Computed values

- monoclinic RbSc5Te8 (space group C2/m, #12): r2SCAN+rVV10 with the gap of HSE06, with independent particles k_film(193 nm) 1.43, n_film(193 nm) 1.75
- tetragonal LaAg6Ga2 (space group P4/mmm, #123): r2SCAN, with independent particles k_film(193 nm) 1.65, n_film(193 nm) 0.95
- monoclinic Ag2MgSiSe4 (space group Pc, #7): r2SCAN+rVV10 with the gap of HSE06, with independent particles k_film(193 nm) 1.41, n_film(193 nm) 2.42
- tetragonal GaPbBi (space group I4mm, #107): r2SCAN+rVV10, with independent particles k_film(193 nm) 2.01, n_film(193 nm) 0.37, thickness for OD 3 at 193 nm 60 nm
- orthorhombic Ac5Sb4Te (space group Immm, #71): r2SCAN+rVV10, with independent particles k_film(193 nm) 2.15, n_film(193 nm) 1.30
- HT-clinoenstatite MgSiO3: r2SCAN with the gap of HSE06, with independent particles k_film(193 nm) 0.00, n_film(193 nm) 1.76
- La4PdCu3 (space group Pmm2): r2SCAN, with independent particles k_film(193 nm) 1.58, n_film(193 nm) 1.07
- calcite-type FeBO3: r2SCAN with the gap of HSE06, with independent particles k_film(193 nm) 0.66, n_film(193 nm) 1.53
- monoclinic Hf2Sb3Te (space group P2_1/m, #11): r2SCAN+rVV10, with independent particles k_film(193 nm) 2.58, n_film(193 nm) 1.30
- tetragonal Al4C2SeS (space group I-4, #82): r2SCAN with the gap of HSE06, with independent particles k_film(193 nm) 2.39, n_film(193 nm) 2.92
- rhombohedral Ag6(PF6)F6 (space group R-3, #148): r2SCAN, with independent particles k_film(193 nm) 0.27, n_film(193 nm) 1.74
- La4Cu2O (space group I4/mmm): r2SCAN, with independent particles k_film(193 nm) 1.69, n_film(193 nm) 1.13